Relaxed structures from a DFT study of these cases:
- an O vacancy with added N near the interface of monoclinic HfO2(001) on amorphous SiO2
- an O vacancy near the interface of monoclinic HfO2(001) on amorphous SiO2

They can include metastable forms and reference structures, such as a clean host or a free molecule. Learned potentials proposed many of the starting structures, and made any amorphous part.

A periodic cell (Hf50NO177Si39, charge +2, net moment 1 μB), relaxed in r2SCAN:
267
Lattice="11.4649 0 0 0.1224 11.5557 0 0 0 26.6217" pbc="T T T"
O 10.486 1.866 0.114
O 0.526 4.11 0.062
O 2.899 8.67 0.101
O 7.938 8.859 0.108
O 3.446 11.345 0.111
O 1.198 6.762 0.215
O 6.142 4.181 0.307
O 2.781 2.324 0.522
O 9.629 5.333 0.527
O 0.601 9.336 0.52
O 7.458 0.276 0.629
Hf 5.688 11.421 0.651
O 5.484 7.024 0.761
Hf 3.571 6.802 0.918
Hf 10.002 9.043 0.964
Hf 0.78 2.264 1.221
Hf 7.752 4.525 1.238
Hf 9.128 0.816 1.401
Hf 4.715 3.213 1.375
Hf 0.135 5.617 1.575
Hf 2.411 10.12 1.56
Hf 6.83 8.031 1.677
O 1.199 0.344 1.801
O 8.302 2.72 1.818
O 3.604 4.932 1.762
O 5.837 9.758 1.893
O 10.642 7.389 2.016
O 5.472 1.484 2.376
O 10.136 10.725 2.417
O 0.914 3.806 2.55
O 7.753 6.2 2.474
O 3.291 8.377 2.587
O 8.618 8.706 2.73
O 10.82 1.781 2.756
O 6.293 4.063 2.83
O 3.844 10.991 2.819
O 1.654 6.301 2.858
O 3.532 2.878 3.24
O 10.326 5.147 3.237
O 8.144 0.593 3.295
O 1.242 9.759 3.289
O 5.899 7.619 3.513
Hf 0.218 0.029 3.655
Hf 7.141 2.327 3.671
Hf 2.627 4.653 3.692
Hf 9.505 7.003 3.703
Hf 4.838 9.379 3.757
Hf 3.978 1.086 4.028
Hf 10.87 3.389 4.145
Hf 1.781 7.964 4.136
Hf 8.673 10.339 4.092
Hf 6.322 5.724 4.162
O 1.943 0.798 4.452
O 8.859 3.076 4.513
O 4.323 5.436 4.492
O 6.657 10.081 4.464
O 11.233 7.589 4.599
O 5.866 1.345 5.049
O 1.314 3.668 5.112
O 8.222 5.964 5.126
O 10.554 10.578 5.075
O 3.653 8.278 5.188
O 11.156 1.502 5.362
O 6.594 3.809 5.392
O 8.952 8.428 5.386
O 4.377 10.748 5.394
O 2.071 6.118 5.455
O 3.602 2.08 5.924
O 8.288 11.343 5.941
O 10.507 4.435 5.968
O 1.377 9.036 5.954
O 5.968 6.62 6.077
Hf 1.605 1.769 6.286
Hf 8.489 4.089 6.32
Hf 10.861 8.672 6.344
Hf 6.29 11.02 6.29
Hf 3.945 6.395 6.381
Hf 9.914 0.447 6.71
Hf 5.321 2.783 6.711
Hf 0.778 5.101 6.775
Hf 7.713 7.395 6.769
Hf 3.117 9.692 6.764
O 8.989 2.273 7.141
O 4.335 4.547 7.146
O 6.708 9.173 7.105
O 2.191 11.505 7.142
O 11.361 6.919 7.281
O 6.205 1.096 7.676
O 1.656 3.401 7.721
O 10.906 10.322 7.692
O 8.606 5.707 7.772
O 4.013 8.004 7.8
O 0.109 1.319 7.98
O 7.037 3.671 7.98
O 9.363 8.246 8.047
O 4.786 10.578 8.009
O 2.461 5.972 8.102
O 8.829 0.118 8.536
O 4.268 2.45 8.601
O 11.163 4.752 8.634
O 2.013 9.333 8.584
O 6.692 7.101 8.69
Hf 7.902 1.898 8.877
Hf 5.709 8.877 8.929
Hf 1.101 11.161 8.925
Hf 3.312 4.234 8.973
Hf 10.274 6.57 9.065
Hf 4.684 0.632 9.343
Hf 0.118 2.918 9.34
Hf 7.177 5.262 9.36
Hf 9.41 9.877 9.366
Hf 2.509 7.592 9.454
O 7.405 9.623 9.729
O 5.141 4.969 9.767
O 2.704 0.244 9.864
O 9.601 2.48 9.883
O 0.594 7.088 10.012
O 6.551 0.927 10.268
O 1.974 3.197 10.304
O 11.285 10.166 10.265
O 9.005 5.418 10.405
O 4.46 7.794 10.419
O 7.308 3.375 10.531
O 0.427 1.063 10.604
O 5.156 10.257 10.63
O 2.898 5.588 10.718
O 9.759 7.967 10.721
O 4.292 1.696 11.213
O 11.188 3.905 11.236
O 8.969 11.014 11.164
O 2.165 8.918 11.251
O 6.797 6.173 11.449
Hf 4.844 5.98 11.485
Hf 2.261 1.36 11.582
Hf 9.168 3.663 11.592
Hf 7.075 10.478 11.63
Hf 6.105 2.328 11.76
Hf 0.157 8.285 11.766
Hf 1.392 4.688 11.948
Hf 10.744 11.544 11.888
Hf 3.969 9.294 11.976
Hf 8.501 7.056 12.334
O 7.638 8.786 12.315
O 4.952 4.038 12.464
O 1.542 6.82 12.613
N 3.391 11.301 12.606
O 9.566 1.601 12.84
O 2.478 3.083 12.816
O 10.98 9.842 12.773
O 7.011 0.718 12.868
O 4.053 7.481 13.021
O 0.869 0.57 13.135
O 7.563 3.082 13.069
O 9.321 4.951 13.109
O 10.552 7.041 13.119
O 5.54 10.025 13.302
Si 3.752 3.779 13.548
O 3.885 0.45 13.597
Si 8.147 1.671 13.643
O 0.428 4.747 13.652
Si 2.717 6.817 13.712
O 3.17 5.265 13.775
Si 10.565 5.583 13.966
O 8.187 7.012 14.31
O 1.671 9.703 14.271
Si 5.04 10.979 14.5
Si 1.007 11.224 14.493
O 4.281 3.031 14.825
O 10.97 11.077 15.119
O 8.107 1.532 15.25
O 2.269 7.343 15.157
O 5.843 0.4 15.335
O 8.872 9.3 15.485
O 1.884 0.257 15.641
O 10.41 5.448 15.561
Si 1.465 8.686 15.566
O 4.133 10.187 15.556
Si 8.247 7.783 15.71
O 11.341 8.545 15.725
Si 10.328 9.815 15.956
Si 6.82 1.307 16.256
O 6.75 7.867 16.285
Si 4.606 3.359 16.397
Si 2.945 10.78 16.508
O 6.076 2.706 16.609
O 4.529 4.963 16.567
O 9.085 7.079 16.934
O 2.076 9.447 16.864
Si 10.262 5.977 17.089
O 3.45 2.655 17.255
O 4.557 7.533 17.502
O 10.291 10.26 17.483
O 7.186 0.575 17.627
O 0.188 6.657 17.577
O 3.413 0.037 17.746
Si 6.041 8.195 17.69
Si 4.166 5.979 17.801
O 6.212 9.781 17.881
O 2.607 5.892 18.133
O 9.976 4.812 18.214
Si 3.054 1.521 18.335
O 1.478 1.561 18.641
Si 6.989 10.938 18.708
Si 1.222 6.371 18.793
O 5.067 5.438 19.028
O 6.648 7.526 19.043
Si 10.053 10.503 19.057
O 8.442 10.53 19.318
O 10.666 0.328 19.453
O 4.01 1.742 19.604
Si 10.688 4.391 19.651
O 0.628 5.191 19.716
O 1.421 7.703 19.664
Si 0.334 1.428 19.796
O 10.999 2.823 19.819
Si 6.133 6.269 19.921
O 10.77 9.31 19.888
O 5.931 11.338 19.853
O 7.388 5.349 20.29
O 1.804 10.153 20.438
Si 0.759 8.905 20.496
Si 4.819 0.79 20.64
O 9.8 4.801 20.938
O 1.128 1.026 21.173
O 5.368 6.706 21.293
O 3.646 0.05 21.514
O 5.859 1.696 21.464
Si 8.329 4.975 21.55
Si 2.167 11.277 21.566
O 5.201 4.142 21.972
O 0.571 8.492 22.056
O 7.746 3.576 22.182
Si 6.247 2.967 22.36
Si 5.007 5.669 22.484
O 8.3 6.194 22.645
O 1.704 10.649 23.012
O 3.531 5.813 23.071
Si 0.757 9.358 23.407
O 5.99 5.879 23.754
O 6.047 2.426 23.884
Si 7.395 6.616 23.941
O 10.783 9.821 23.964
O 7.13 8.18 24.234
O 10.13 0.718 24.334
O 11.234 3.006 24.424
O 1.722 4.685 24.382
Si 3.236 5.182 24.54
O 8.284 10.432 24.503
O 3.514 1.441 24.595
O 1.358 8.439 24.599
O 10.721 5.529 24.761
Si 9.813 10.782 24.803
Si 4.804 2.429 24.889
O 4.164 3.901 24.926
Si 0.335 4.38 25.067
Si 11.085 1.634 25.211
O 8.139 6.032 25.27
Si 7.279 9.419 25.279
O 1.117 1.093 25.7
O 3.48 6.24 25.686
O 5.944 10.204 25.71
Si 9.673 6.233 25.763
Si 2.753 1.112 25.988
O 10.136 7.741 26.014
Si 1.398 8.246 26.193
O 5.214 1.839 26.37
O 9.977 10.789 26.429

A periodic cell (Hf50NO177Si39, charge -1), relaxed in r2SCAN:
267
Lattice="11.4649 0 0 0.1224 11.5557 0 0 0 26.6217" pbc="T T T"
O 10.483 1.852 0.114
O 0.534 4.092 0.058
O 2.866 8.649 0.095
O 7.929 8.848 0.133
O 3.443 11.328 0.096
O 1.15 6.744 0.198
O 6.14 4.171 0.312
O 2.768 2.303 0.513
O 9.642 5.301 0.547
O 0.575 9.322 0.508
O 7.441 0.267 0.624
Hf 5.669 11.415 0.703
O 5.434 7.029 0.776
Hf 3.523 6.787 0.978
Hf 9.986 9.027 0.993
Hf 0.77 2.241 1.235
Hf 7.747 4.499 1.255
Hf 9.111 0.797 1.416
Hf 4.717 3.196 1.394
Hf 0.125 5.594 1.595
Hf 2.396 10.104 1.56
Hf 6.809 7.994 1.7
O 1.184 0.323 1.781
O 8.299 2.696 1.817
O 3.604 4.898 1.759
O 5.851 9.742 1.906
O 10.622 7.364 2.011
O 5.461 1.449 2.363
O 10.116 10.698 2.402
O 7.737 6.172 2.472
O 0.902 3.781 2.55
O 3.282 8.366 2.574
O 10.803 1.753 2.746
O 8.605 8.675 2.743
O 6.286 4.024 2.835
O 1.684 6.283 2.812
O 3.846 10.971 2.792
O 3.533 2.854 3.24
O 10.323 5.126 3.243
O 8.127 0.564 3.295
O 1.23 9.739 3.268
O 5.878 7.585 3.514
Hf 0.198 0.009 3.666
Hf 7.129 2.301 3.711
Hf 2.609 4.621 3.711
Hf 9.484 6.978 3.734
Hf 4.827 9.359 3.772
Hf 3.961 1.058 4.052
Hf 1.765 7.941 4.142
Hf 8.65 10.309 4.119
Hf 10.846 3.36 4.172
Hf 6.31 5.69 4.196
O 1.925 0.782 4.42
O 8.842 3.043 4.515
O 4.312 5.389 4.485
O 6.643 10.028 4.48
O 11.221 7.557 4.573
O 5.854 1.317 5.046
O 10.533 10.56 5.043
O 1.3 3.64 5.104
O 8.212 5.93 5.125
O 3.639 8.249 5.167
O 11.134 1.471 5.337
O 6.588 3.776 5.406
O 2.053 6.083 5.414
O 8.944 8.388 5.397
O 4.367 10.728 5.371
O 3.583 2.046 5.921
O 1.352 8.992 5.912
O 10.486 4.381 5.973
O 8.266 11.295 5.951
O 5.947 6.584 6.073
Hf 1.574 1.736 6.303
Hf 6.268 10.947 6.341
Hf 8.464 4.054 6.375
Hf 3.915 6.343 6.397
Hf 10.844 8.624 6.362
Hf 9.893 0.421 6.73
Hf 5.306 2.731 6.753
Hf 0.763 5.071 6.803
Hf 7.687 7.347 6.823
Hf 3.097 9.647 6.768
O 8.95 2.234 7.15
O 6.703 9.119 7.133
O 2.154 11.457 7.065
O 4.358 4.516 7.152
O 11.315 6.869 7.252
O 10.866 10.28 7.626
O 6.2 1.033 7.679
O 1.636 3.352 7.712
O 8.567 5.646 7.778
O 3.996 7.949 7.768
O 0.088 1.293 7.928
O 7.001 3.618 8.017
O 2.437 5.904 8.035
O 4.764 10.502 7.974
O 9.341 8.189 8.071
O 1.982 9.28 8.498
O 8.825 0.081 8.564
O 4.258 2.398 8.588
O 11.143 4.725 8.625
O 6.67 7.03 8.706
Hf 7.885 1.865 8.935
Hf 1.074 11.102 8.883
Hf 3.311 4.198 9.001
Hf 5.63 8.789 9.008
Hf 10.23 6.525 9.106
Hf 4.655 0.556 9.36
Hf 0.151 2.906 9.375
Hf 9.355 9.823 9.402
Hf 7.087 5.202 9.464
Hf 2.517 7.541 9.47
O 2.679 0.174 9.761
O 7.352 9.539 9.765
O 9.621 2.433 9.888
O 5.093 4.851 9.873
O 0.526 7.101 9.959
O 11.227 10.141 10.166
O 6.574 0.812 10.275
O 2.002 3.187 10.304
O 4.454 7.619 10.347
O 8.959 5.393 10.404
O 0.432 1.02 10.465
O 7.324 3.271 10.562
O 2.814 5.588 10.626
O 5.053 10.184 10.591
O 9.708 7.939 10.791
O 2.146 8.793 11.081
O 4.297 1.505 11.176
O 8.978 10.864 11.242
O 11.233 3.874 11.256
O 6.721 6.091 11.541
Hf 2.24 1.171 11.625
Hf 9.202 3.644 11.618
Hf 4.697 5.928 11.63
Hf 7.026 10.443 11.645
Hf 0.193 8.249 11.735
Hf 10.627 0.136 11.777
Hf 6.114 2.177 11.83
Hf 1.553 4.577 12.045
Hf 3.735 9.566 12.097
Hf 8.414 7.032 12.407
O 7.488 8.738 12.414
O 4.99 3.794 12.492
O 1.478 6.834 12.577
O 11.543 10.062 12.597
N 2.694 11.103 12.715
O 9.584 1.748 12.752
O 7.217 0.692 12.898
O 2.522 2.891 12.871
O 0.565 0.869 13.041
O 3.996 7.692 13.021
O 7.56 3.116 13.097
O 9.36 4.991 13.097
O 5.461 10.554 13.083
O 3.303 5.361 13.231
O 10.514 7.133 13.211
Si 3.978 3.07 13.571
Si 2.726 6.836 13.624
O 4.717 1.554 13.725
Si 8.231 1.752 13.664
O 0.46 4.784 13.661
Si 1.156 10.972 13.862
Si 10.601 5.626 13.963
O 1.778 9.311 14.132
Si 5.029 -0.001 14.318
O 8.124 6.949 14.397
O 11.059 10.814 14.798
O 3.915 3.595 15.054
O 2.326 7.102 15.18
O 4.162 10.684 15.225
O 1.717 0.139 15.259
O 8.249 1.704 15.288
O 6.199 0.264 15.392
Si 1.62 8.541 15.541
O 9.022 9.162 15.548
O 10.43 5.42 15.566
Si 8.286 7.724 15.789
O 11.515 8.462 15.896
Si 10.506 9.762 15.854
Si 6.931 1.403 16.241
Si 2.887 10.926 16.179
O 6.028 2.748 16.426
O 6.816 7.905 16.425
Si 4.624 3.571 16.486
O 2.371 9.447 16.669
O 4.829 5.128 16.845
O 9.07 6.949 17.019
Si 10.281 5.889 17.105
O 10.436 10.398 17.352
O 3.242 0.235 17.458
O 3.541 2.899 17.465
O 0.189 6.566 17.637
O 4.588 7.699 17.636
O 7.232 0.806 17.716
Si 6.081 8.35 17.77
O 6.263 9.946 17.855
Si 4.227 6.143 17.95
O 2.653 5.94 18.15
O 10.022 4.708 18.243
Si 3.045 1.605 18.277
O 1.49 1.743 18.674
Si 7.084 11.068 18.684
Si 1.248 6.329 18.821
Si 10.162 10.552 18.918
O 6.646 7.761 19.195
O 8.553 10.593 19.202
O 4.986 5.714 19.313
O 10.767 0.343 19.436
O 4.002 1.57 19.566
Si 10.716 4.369 19.702
O 1.431 7.659 19.705
Si 0.39 1.46 19.828
O 0.679 5.138 19.758
O 10.837 9.332 19.765
O 6.09 11.363 19.933
O 10.993 2.811 19.995
Si 6.158 6.503 20.081
O 7.409 5.53 20.342
O 1.864 10.117 20.44
Si 0.773 8.907 20.462
Si 4.86 0.747 20.641
O 9.804 4.858 20.956
O 1.218 1 21.174
O 5.791 1.779 21.453
O 5.495 6.885 21.526
O 3.843 11.532 21.546
Si 8.334 5.036 21.57
Si 2.232 11.238 21.565
O 5.201 4.246 21.976
O 0.517 8.526 22.027
O 7.721 3.618 22.136
Si 6.213 3.034 22.347
Si 5.032 5.743 22.579
O 8.309 6.19 22.735
O 1.735 10.618 23.008
O 3.54 5.878 23.124
Si 0.746 9.356 23.396
O 6.025 2.481 23.87
O 5.997 5.827 23.878
Si 7.388 6.601 24.024
O 10.783 9.842 23.958
O 10.101 0.718 24.344
O 7.106 8.164 24.283
O 11.241 2.989 24.422
O 1.694 4.707 24.355
O 8.273 10.406 24.509
O 3.51 1.436 24.588
Si 3.207 5.196 24.567
O 1.329 8.418 24.583
O 10.689 5.5 24.769
Si 9.799 10.775 24.814
Si 4.789 2.437 24.892
O 4.122 3.898 24.92
Si 0.326 4.368 25.072
Si 11.081 1.618 25.216
Si 7.264 9.417 25.317
O 8.126 6.02 25.352
O 1.112 1.06 25.673
O 3.438 6.224 25.732
O 5.931 10.204 25.731
Si 9.676 6.218 25.799
Si 2.746 1.095 25.982
O 10.121 7.732 26.009
Si 1.368 8.228 26.187
O 5.207 1.841 26.362
O 9.964 10.775 26.431

A periodic cell (Hf50NO177Si39, charge +1), relaxed in r2SCAN:
267
Lattice="11.4649 0 0 0.1224 11.5557 0 0 0 26.6217" pbc="T T T"
O 10.498 1.855 0.119
O 0.554 4.092 0.058
O 2.892 8.648 0.104
O 7.951 8.851 0.126
O 3.45 11.322 0.099
O 1.176 6.749 0.213
O 6.146 4.158 0.295
O 2.782 2.299 0.51
O 0.6 9.33 0.514
O 7.458 0.273 0.623
O 9.674 5.306 0.562
Hf 5.688 11.408 0.666
O 5.471 7.012 0.782
Hf 3.556 6.788 0.965
Hf 10.009 9.032 0.983
Hf 0.79 2.248 1.228
Hf 7.755 4.513 1.225
Hf 9.13 0.802 1.403
Hf 4.721 3.194 1.369
Hf 0.149 5.598 1.588
Hf 2.414 10.106 1.557
Hf 6.835 8.008 1.684
O 1.21 0.333 1.804
O 8.316 2.713 1.812
O 3.615 4.903 1.764
O 5.857 9.744 1.896
O 10.656 7.377 2.024
O 5.479 1.467 2.365
O 10.141 10.71 2.418
O 7.764 6.181 2.467
O 0.92 3.791 2.551
O 3.301 8.374 2.585
O 8.628 8.688 2.735
O 10.83 1.762 2.764
O 6.303 4.045 2.817
O 1.697 6.294 2.834
O 3.859 10.978 2.795
O 3.523 2.85 3.218
O 8.147 0.578 3.286
O 10.352 5.138 3.258
O 1.245 9.742 3.278
O 5.908 7.604 3.513
Hf 0.227 0.013 3.667
Hf 7.152 2.316 3.671
Hf 2.633 4.63 3.695
Hf 9.519 6.991 3.716
Hf 4.849 9.369 3.754
Hf 3.982 1.069 4.021
Hf 1.789 7.953 4.139
Hf 8.684 10.326 4.098
Hf 10.875 3.37 4.159
Hf 6.337 5.705 4.161
O 1.952 0.75 4.47
O 8.868 3.046 4.519
O 4.336 5.409 4.476
O 6.67 10.064 4.458
O 11.249 7.577 4.596
O 5.872 1.33 5.035
O 1.319 3.649 5.11
O 8.235 5.946 5.123
O 10.563 10.567 5.074
O 3.66 8.266 5.176
O 11.174 1.486 5.38
O 6.608 3.796 5.379
O 2.075 6.096 5.429
O 8.968 8.41 5.382
O 4.385 10.739 5.37
O 3.601 2.09 5.874
O 1.384 9.037 5.941
O 8.299 11.336 5.933
O 10.505 4.408 5.973
O 5.974 6.606 6.057
Hf 1.619 1.75 6.305
Hf 8.49 4.062 6.339
Hf 6.3 11.001 6.286
Hf 3.95 6.374 6.364
Hf 10.869 8.656 6.354
Hf 9.925 0.432 6.734
Hf 5.322 2.76 6.695
Hf 0.776 5.08 6.778
Hf 7.724 7.362 6.77
Hf 3.128 9.68 6.764
O 4.359 4.538 7.133
O 6.737 9.152 7.086
O 9.003 2.263 7.166
O 2.261 11.522 7.204
O 11.354 6.891 7.264
O 6.215 1.079 7.663
O 1.65 3.38 7.716
O 10.919 10.303 7.689
O 8.598 5.675 7.774
O 4.015 7.977 7.773
O 0.129 1.282 8.006
O 7.023 3.643 7.982
O 2.457 5.944 8.046
O 9.369 8.217 8.035
O 4.806 10.544 7.954
O 8.818 0.097 8.527
O 4.205 2.395 8.488
O 11.173 4.729 8.644
O 2.021 9.31 8.557
O 6.675 7.064 8.663
Hf 7.898 1.889 8.909
Hf 5.724 8.854 8.898
Hf 3.321 4.203 8.951
Hf 1.151 11.144 8.979
Hf 10.251 6.537 9.066
Hf 4.695 0.618 9.307
Hf 0.138 2.887 9.382
Hf 7.135 5.23 9.393
Hf 2.487 7.539 9.409
Hf 9.419 9.859 9.355
O 7.43 9.553 9.722
O 5.111 4.934 9.783
O 9.617 2.424 9.91
O 2.768 0.064 10.024
O 0.566 7.117 9.959
O 11.294 10.14 10.243
O 6.547 0.877 10.259
O 2.007 3.163 10.308
O 8.982 5.395 10.402
O 4.424 7.81 10.392
O 7.306 3.346 10.536
O 5.189 10.242 10.529
O 0.504 1.045 10.62
O 2.86 5.622 10.609
O 9.724 7.94 10.724
O 4.294 1.789 10.988
O 8.992 10.978 11.132
O 2.126 8.975 11.223
O 11.204 3.882 11.251
O 6.746 6.203 11.443
Hf 9.167 3.652 11.586
Hf 4.777 5.907 11.558
Hf 7.077 10.464 11.598
Hf 2.399 1.354 11.672
Hf 0.117 8.279 11.745
Hf 6.08 2.242 11.826
Hf 3.957 9.258 11.809
Hf 1.448 4.684 11.939
Hf 10.776 11.535 11.857
O 5.105 4.066 12.446
Hf 8.443 7.053 12.366
O 7.59 8.796 12.38
O 1.516 6.87 12.538
O 7.118 0.633 12.843
O 2.476 3.108 12.796
O 10.965 9.829 12.752
O 9.662 1.527 12.885
O 7.656 3.01 13.04
O 4.052 7.578 12.967
O 0.979 0.408 13.069
O 9.335 4.955 13.095
O 10.509 7.07 13.148
O 5.323 10.18 13.117
O 3.285 5.309 13.265
N 3.76 0.822 13.424
O 4.661 2.011 13.449
Si 3.892 3.594 13.507
Si 8.217 1.601 13.634
O 0.472 4.818 13.642
Si 2.733 6.812 13.592
Si 10.574 5.592 13.95
O 1.69 9.63 14.228
O 8.096 6.964 14.338
Si 4.846 11.21 14.302
Si 0.992 11.132 14.461
O 3.908 3.778 15.074
O 2.307 7.245 15.081
O 10.942 10.986 15.061
O 5.851 0.322 15.223
O 8.108 1.493 15.24
O 4.039 10.315 15.379
O 10.395 5.405 15.544
Si 1.526 8.603 15.522
O 8.893 9.201 15.51
O 1.75 0.205 15.674
Si 8.205 7.719 15.745
O 11.399 8.478 15.716
Si 10.356 9.728 15.936
Si 6.739 1.296 16.141
O 5.979 2.709 16.366
O 6.736 7.843 16.382
Si 4.574 3.506 16.5
Si 2.919 10.774 16.453
O 2.162 9.365 16.809
O 9.044 6.986 16.952
O 4.817 4.989 17.064
Si 10.236 5.904 17.077
O 3.458 2.675 17.305
O 10.346 10.194 17.464
O 7.055 0.663 17.587
O 0.144 6.607 17.58
O 4.535 7.606 17.635
O 3.378 0.03 17.704
Si 6.026 8.249 17.763
O 6.172 9.842 17.864
O 2.572 5.917 18.137
Si 4.159 6.078 18.056
O 9.965 4.736 18.206
Si 3.033 1.507 18.318
O 1.456 1.565 18.63
Si 6.954 11.01 18.662
Si 1.174 6.352 18.797
Si 10.043 10.503 19.013
O 6.631 7.656 19.162
O 8.428 10.594 19.218
O 10.665 0.32 19.411
O 4.843 5.749 19.476
O 3.957 1.701 19.614
Si 10.665 4.359 19.658
O 0.604 5.162 19.724
O 1.34 7.688 19.668
Si 0.326 1.412 19.788
O 10.98 2.798 19.868
O 10.71 9.326 19.914
O 5.953 11.372 19.875
Si 6.128 6.465 20.134
O 7.36 5.457 20.349
O 1.771 10.122 20.439
Si 0.7 8.897 20.502
Si 4.789 0.782 20.647
O 9.768 4.804 20.93
O 1.119 0.995 21.163
O 3.634 0.003 21.515
O 5.768 1.744 21.48
Si 8.31 4.979 21.57
O 5.566 6.892 21.605
Si 2.152 11.246 21.559
O 5.226 4.237 22.012
O 7.731 3.553 22.138
O 0.527 8.479 22.063
Si 6.216 3.002 22.361
Si 5.061 5.733 22.624
O 8.3 6.126 22.743
O 1.692 10.625 23.009
O 3.559 5.871 23.136
Si 0.742 9.34 23.414
O 6.038 2.456 23.887
O 6.004 5.804 23.941
Si 7.403 6.569 24.038
O 10.777 9.812 23.984
O 10.12 0.709 24.345
O 7.146 8.142 24.278
O 11.249 2.987 24.425
O 1.706 4.702 24.355
O 8.279 10.414 24.511
O 3.516 1.419 24.585
Si 3.219 5.182 24.57
O 1.353 8.418 24.598
O 10.708 5.502 24.773
Si 9.805 10.773 24.817
Si 4.793 2.421 24.89
O 4.124 3.88 24.938
Si 0.34 4.364 25.069
Si 11.091 1.616 25.215
Si 7.284 9.401 25.301
O 8.147 6.009 25.378
O 1.119 1.058 25.688
O 3.455 6.21 25.739
O 5.946 10.182 25.724
Si 9.7 6.215 25.807
Si 2.754 1.087 25.978
O 10.147 7.729 26.025
Si 1.392 8.23 26.195
O 5.212 1.822 26.363
O 9.973 10.782 26.44
